[PBEsol] HfTiMnRh (space group P4mm), (110) surface, 8.7 Å film: electronic density of states near the Fermi level (within about 0.2 eV) = 0.859 states/eV per atom, largest atomic spin magnetic moment = 1.828 μ_B
[HSE06] Ca6GaAu7 (space group R3), close pair (remark: doubtful: it includes the strain energy of another functional's geometry): E_int of the pair (< 0 for attraction) = -0.395 eV
[LDA] Al2NP (space group Pmn21, orthorhombic), neutral nitrogen self-interstitial (N_i), 32-atom cell, chemical potentials of the pure elements (remark: doubtful: it includes the strain energy of another functional's geometry): formation energy E_f = -0.08 eV
[r2SCAN] Mg5Au6Ga (space group Immm, orthorhombic): formation energy = -0.55 eV atom⁻¹
[HSE06] LaY4As5 (space group C2/m, monoclinic), (110) face, 7.8 Å thick: theoretical band gap = 0.89 eV
[SevenNet-0 (machine-learned potential)] Cd2SiGeP4 (space group I-4): arithmetic mean of the Voigt and Reuss shear moduli = 21.24 GPa, Hill-averaged Young's modulus = 57.31 GPa, maximum zone-centre phonon frequency ω_max of the modelled cell = 397.7 cm⁻¹, energy relative to the composition-weighted average of CdSiP2 and CdGeP2 in their I-42d forms = 0.751 meV atom⁻¹, VRH Poisson's ratio = 0.349, polycrystalline P-wave velocity = 4.695 km s⁻¹
[OFR2] Ru5Pt (space group P-6m2, hexagonal), (11-20) face, 8.1 Å thick: work function Φ = 4.58 eV
[HSE06] Ca3Zn8In3 (space group C2/m, monoclinic), neutral missing indium atom (VIn) (8-fold site), periodic cell with 28 atoms: electronic density of states near the Fermi level (within about 0.4 eV) = 0.371 states/eV per atom
[PBEsol] Zr4TiC5 (space group I4/mmm), (001) surface, 11.5 Å film: γ_surf = 1.80 J/m^2
[r2SCAN] Rh3Ge2 (space group P-3m1), Al substituting for Ge, 1 in 12: substitutional energy = -0.61 eV
[PBEsol] W3Mo5 (space group P4mm, tetragonal), substitutional lead impurity at the molybdenum site (PbMo) (site 2 of 4), 1-in-20 replacement: electronic density of states near the Fermi level (within about 0.4 eV) = 0.562 states/eV per atom
[r2SCAN] Sc6ON4 (space group C2/m, monoclinic): electronic density of states near the Fermi level (within about 0.4 eV) = 0.274 states/eV per atom, arithmetic mean of the Voigt and Reuss shear moduli = 131.2 GPa, Hill-averaged Young's modulus = 313.9 GPa, energy relative to the composition-weighted average of Sc6N5 and Sc6O5 in their C2/m forms = -39.25 meV atom⁻¹, VRH Poisson's ratio = 0.197, polycrystalline P-wave velocity = 9.152 km s⁻¹
[r2SCAN] TaFeIr6 (space group Pmma, orthorhombic) (remark: not the ground state): volume = 14.4 Å³ per atom
[GAM] rhombohedral BaBiO3 (space group R-3), Hf substituting for Ba, 1 in 8: theoretical largest energy gap near the Fermi level = 0.807 eV, theoretical E_gap (HOMO-LUMO) = 0.000 eV
[r2SCAN] Mo2W3Al (space group Cm, monoclinic): shear sound speed (polycrystalline) = 3.029 km s⁻¹, θ_D from elastic constants = 402.5 K
[optPBE-vdW] RbLi2F3 (space group I4/mmm, tetragonal), (100) face, 7.7 Å thick: CBM depth below vacuum = 1.69 eV
[PBEsol] HfNiGe2 (space group P4/nmm, tetragonal), (100) face, 3.8 Å thick: theoretical band gap = 0.00 eV
[r2SCAN+SOC] FeNi6 (space group R-3, rhombohedral): electronic density of states near the Fermi level (within about 0.2 eV) = 1.024 states/eV per atom, largest atomic spin magnetic moment = 3.106 μ_B, largest orbital moment magnitude on any atom = 0.049 μ_B
[PBEsol] CdPt2Ga (space group Fmmm, orthorhombic): volume = 15.6 Å³ per atom
[r2SCAN] Cd5STe4 (space group Imm2, orthorhombic), (100) face, 9.0 Å thick: γ_surf = 0.27 J/m^2
[BEEF-vdW] CaGa2As2O7 (space group R32, rhombohedral), neutral missing arsenic atom (VAs), periodic cell with 36 atoms: total magnetic moment per cell = 1 μ_B, largest atomic spin magnetic moment = 0.536 μ_B
[r2SCAN] Ga4SiGeTe2 (space group I-4): volume = 26.2 Å³ per atom
[SCAN+rVV10] ScRhPtZn (space group F-43m, cubic), neutral rhodium antisite on the platinum site (RhPt), periodic cell with 32 atoms (remark: doubtful): electronic density of states near the Fermi level (within about 0.4 eV) = 0.247 states/eV per atom
[r2SCAN+rVV10] B2 NiMn (space group Pm-3m), Ge substituting for Mn, 1 in 16: electronic density of states near the Fermi level (within about 0.4 eV) = 0.519 states/eV per atom, electron spin polarization in an energy window around E_F = -41.65 %, total magnetic moment per cell = 72.21 μ_B, largest atomic spin magnetic moment = 3.878 μ_B
[mBEEF] Cd6SSe2Te3 (space group Pmm2, orthorhombic), substitutional antimony impurity at the selenium site (SbSe), 1-in-4 replacement (remark: doubtful: it includes the strain energy of another functional's geometry): substitutional energy = 2.01 eV
[r2SCAN] YScO3 (space group Pnma, orthorhombic): volume = 12.2 Å³ per atom
[r2SCAN] Cs2MgCrH6 (space group P-3m1, trigonal): magnetization M = 0.20 μB per atom
[HSE06] Ta5WMo6 (space group Immm), (001) surface, 6.8 Å film: electronic density of states near the Fermi level (within about 0.2 eV) = 0.892 states/eV per atom
[HSE06] LaY3In2 (space group Pmc21, orthorhombic), (110) face, 14.0 Å thick: electronic density of states near the Fermi level (within about 0.2 eV) = 0.659 states/eV per atom
[HSE06] WCr2BiO8 (space group Cmmm, orthorhombic), neutral missing chromium atom (VCr), periodic cell with 24 atoms: electronic density of states near the Fermi level (within about 0.4 eV) = 0.114 states/eV per atom, electron spin polarization in an energy window around E_F = 53.38 %, total magnetic moment per cell = 4.151 μ_B, largest atomic spin magnetic moment = 2.409 μ_B
[LAK] HfZr2CN2 (space group I4/mmm), P substituting for C, 1 in 5: electronic density of states near the Fermi level (within about 0.4 eV) = 0.276 states/eV per atom
[PET-OMat-S (machine-learned potential)] MgCdZn4Te6 (space group P3m1), neutral Cd vacancy, 48-atom cell, from the pure elements: formation energy E_f = 1.78 eV